DFT results

r2SCAN predicts that AlHgZnKS4 in C2, no. 5 has a mean bond length at the Hg site for 2-fold coordination of 2.401 Å and a mean bond length at the Zn site for 2-fold coordination of 2.235 Å.
PBEsol gives Al4Pb in I4/m a heat of formation of 0.21 eV per atom.
optB88-vdW predicts that Ti5Al2 in C2/m has a computed bandgap of 0.00 eV.
LAK gives AlNiCrTi in F-43m, no. 216 (under uniaxial strain of -1.2% in the [001] direction) a magnetic moment per atom of 1.26 Bohr magnetons per atom.
PBEsol gives ordered CdSe0.25Te0.75 in P-4m2, no. 115 an atomic volume of 32.6 Å3/atom.
r2SCAN gives ordered Cd0.875Zn0.125Te in P3m1, no. 156 a hole effective mass (harmonic mean over directions) of 0.258 m_0.
r2SCAN+SOC predicts that NiBaPF in P4/nmm, no. 129 (ε_biax = -0.8% in the (001) plane) has a density of states within about 0.2 eV of the Fermi energy of 0.383 states/eV per atom, an elastic strain energy of 0.691 meV/atom and an average in-plane stress (tensile positive) of -0.862 GPa.
PBEsol gives MoPt2Ni2 in C2/m a bulk modulus of 275 GPa.